When TiTa2 (space group P-3m1) is calculated with r²SCAN+rVV10, the density is 12.89 g/cm³, the energy above the convex hull of competing phases is 59 meV per atom, the cohesive energy E_c is 7.14 eV/atom and the density of states at the Fermi energy is 1.25 per eV per atom. We ran DFT (r2SCAN) on KTa(BO3)2 (space group R-3) and found that its net spin moment is 0.00 μ_B/atom.